ordered Hf₀.₂₅Ti₀.₇₅N in Cmmm, orthorhombic by r²SCAN+rVV10 -> particle elongation (Gibbs–Wulff construction) 1.02, equilibrium morphology flatness 1, average surface energy γ_avg of the Wulff particle 1.813 J/m², ΔEf (5 nm particle) -1.835 eV atom⁻¹, sphericity of the Wulff shape 0.81
takedaite (calcium orthoborate) by DFT-r2SCAN -> particle elongation (Gibbs–Wulff construction) 1, equilibrium morphology flatness 1.62, dominant facet family's share of the equilibrium crystal shape (ECS) area 36 %, average surface energy γ_avg of the Wulff particle 0.92 J/m², ΔEf (5 nm particle) -3.058 eV atom⁻¹, sphericity of the Wulff shape 0.90